First-principles data

With ωB97M-V/SMD//B3LYP-D4, we obtain for the intermediate that forms as HCl cleaves the Sn–O bond of an aqueous Sn(OH)F2-OSn(OH)3 cluster representing SnO2 (3 further explicit waters, etchant at 1 mol/L, its parts already together, a path on which the metal first binds the new group; at this point: with the bond whole and a new group other than water on the metal) a WBI(Sn–O_leaving) of 0.41, a net atomic charge of the tin centre from intrinsic atomic orbitals of 1.92 e, a charge of the departing O atom in the intrinsic atomic orbital basis of -0.85 e and a bond order (Wiberg) of the new Sn–Cl linkage of 0.69.